DFT results

compound, system, theory, result
aqueous [Cd(SO4)2(H2O)4]²⁻, "octahedral, singlet, ligand bound by 2 sulfuryl O; ligand, in any protonation state: sulfate", B3LYP-D4/C-PCM with no outer waters, O-H bond length of the most positive H 0.970 Å; zero-point energy 348.4 kJ/mol; coordination number of Cd 6
aqueous [Co(C6H5N3)(OH)(H2O)4]²⁺, "octahedral, singlet, ligand bound by 1 ring N, protonated at ring N; ligand, in any protonation state: benzotriazole", B3LYP-D4/C-PCM with no outer waters, O-H bond length of the most positive H 0.974 Å; zero-point energy 599.6 kJ/mol; coordination number of Co 6
aqueous [As(H2SiO4)(OH)2]⁻, "trigonal pyramidal, singlet, ligand bound by 1 O, protonated at O ×2; ligand, in any protonation state: silicate", B3LYP-D4/C-PCM with no outer waters, O-H bond length of the most positive H 0.968 Å; zero-point energy 164.5 kJ/mol; coordination number of As 3
[Y(C4H3O6)(H2O)6] (solvent: water), "capped square antiprismatic, singlet, ligand bound by 1 alcohol O and 2 carboxyl O, protonated at alcohol O; ligand, in any protonation state: L-tartrate", B3LYP-D4/C-PCM with no outer waters, O-H bond length of the most positive H 0.970 Å; zero-point energy 587.9 kJ/mol; coordination number of Y 9
[Ge(C3H4O3)(OH)3]⁻(aq), "trigonal bipyramidal, singlet, ligand bound by 1 alcohol O and 1 carboxyl O; ligand, in any protonation state: L-lactate", B3LYP-D4/C-PCM with no outer waters, O-H bond length of the most positive H 0.969 Å; zero-point energy 299.2 kJ/mol; coordination number of Ge 5
[La(C10H12N2O8)(H2O)3]⁻(aq), "roughly capped square antiprismatic, singlet, ligand bound by 2 amine N and 4 carboxyl O; ligand, in any protonation state: ethylenediaminetetraacetate", B3LYP-D4/C-PCM with no outer waters, O-H bond length of the most positive H 0.970 Å; zero-point energy 808.6 kJ/mol; coordination number of La 9
[Hf(C3H2O4)2(OH)2]2- in aqueous media, "octahedral, singlet, ligand bound by 4 carboxyl O; ligand, in any protonation state: malonate", B3LYP-D4/C-PCM with no outer waters, O-H bond length of the most positive H 0.966 Å; zero-point energy 345.8 kJ/mol; coordination number of Hf 6
Ce(C3H2O4)3(H2O)2³⁻ ion in water solution, "distorted square antiprismatic, doublet, ligand bound by 6 carboxyl O; ligand, in any protonation state: malonate", B3LYP-D4/C-PCM with no outer waters, O-H bond length of the most positive H 0.970 Å; zero-point energy 543.9 kJ/mol; coordination number of Ce 8